First-principles data

Within HISS, hexagonal AgLiC2(11-20) [#187] (t_film = 3.8 Å) is found to have an electron affinity χ of 3.20 eV.
Within HSE06, cubic AgMgP(110) [#216] (t_film = 10.7 Å) is found to have an electron affinity χ of 3.78 eV.